Simulation summary

We ran r²SCAN on RbPF6 in Fm-3m and found that its ΔHf is -3.0 eV atom⁻¹. When MgGaSbTe in P3m1 is calculated with r2SCAN+rVV10, the ΔHf is -0.6 eV atom⁻¹. When Cs2NaTlF6 in Fm-3m is calculated with r2SCAN+rVV10, the ΔHf is -2.7 eV atom⁻¹. When Al3O4F in P-3 is calculated with r2SCAN+rVV10, the ΔHf is -3.4 eV atom⁻¹. When CaScNi3Si4 in Cmcm is calculated with r²SCAN, the ΔHf is -0.7 eV atom⁻¹. We ran r²SCAN on Li2CuF6 in P42/mnm and found that its ΔHf is -2.2 eV atom⁻¹. When Mg2PoTe in I-42d is calculated with r2SCAN+rVV10, the ΔHf is -0.9 eV atom⁻¹. We ran r2SCAN+rVV10 on NaTl3Cl4 in Pm-3m and found that its ΔHf is -1.4 eV atom⁻¹. We ran r²SCAN on CuFeSeS in I212121 and found that its ΔHf is -0.4 eV atom⁻¹. When Ta2AlC MAX phase in P63/mmc is calculated with r²SCAN, the ΔHf is -0.6 eV atom⁻¹. We ran GGA-PBE on NaNiMn2O6 in Cm and found that its ΔHf is -1.5 eV atom⁻¹. When Fe7O10 in C2/m is calculated with r2SCAN+U, the ΔHf is -1.6 eV atom⁻¹.